Calculated properties

With r2SCAN with the RPA's correction, we obtain for V_N⁰ in LuTaN₂ (P6₃/mmc, no. 194) a nitrogen vacancy energy E_vac with the random-phase approximation (RPA) correction of 4.46 eV.